diffusion of the pair of substitutional S and a vacancy on Ru sites along the coincidence interface of RuAl(110) with Ti(0001), matched at 10:18 surface cells, rotated by 5.3°, Ti strained by -2.2% and -4.2% | RPBE (remark: the same calculation in r2SCAN missed its lab check; an idealized interface; metastable, as the host can rebuild around the defect; a path might leave an antisite behind) | ΔEm ([001]) 3.28 eV | ΔEm ([1-10]) 3.28 eV